When Ge on La's site next to Y on La's site in hexagonal La2O3 [P-3m1] (charge 0, spin 1/2, about Cs symmetry, nucleus: La with 7 O at 2.38 to 2.78 Å, 3.93 Å from the atom with the most spin, mean of 2 alike) is calculated with HSE06 (remark: this charge is never the stable one; the isotropic part lacks core polarization), the A_iso(¹³⁹La) is 8.42 MHz and the anisotropic ¹³⁹La hyperfine coupling constant b (A∥ = a + 2b) is 1.12 MHz.